Calculated properties

Formula; Space group; Functional; Result
ZnIn2Se4; R3m; SevenNet-l3i5+D3(BJ) (machine-learned potential); B_0 41 GPa
Sr₂Ag₂AsPO₈; Amm2; DD-RSH-CAM; theoretical E_g (direct) 6.247 eV
Cu₃MoN₄; Pmn2₁; PBEsol; theoretical band-gap energy 0.0 eV
Sc₂In₂Ga₃N₇; R3m; r²SCAN+D3(BJ)-ATM; average electron effective mass 0.33 m₀